Calculated properties

PBEsol on rescaled r²SCAN geometries predicts that a suspended (110)-oriented film, 1.12 nm in thickness, of cubic W (tungsten) [No. 229] (slab of 5 atomic layers, ordered F adlayer (7 atoms/nm²) on the top surface) (remark: not checked against measurements) has a surface binding energy per adsorbed F atom with respect to ½ F2 (negative if favourable, not ZPE-corrected) of -3.94 eV.

PBEsol on rescaled r²SCAN geometries predicts that a suspended (001)-oriented film, 1.11 nm in thickness, of orthorhombic NiSi (nickel monosilicide) [No. 62] (slab of 16 atomic layers cleaved to leave Si 0.59 Å above the underlying Ni plane on each face, upper face carrying an ordered array of 5.9 F adatoms per nm²) (remark: not checked against measurements) has a surface binding energy per adsorbed F atom with respect to ½ F2 (negative if favourable, not ZPE-corrected) of -4.42 eV.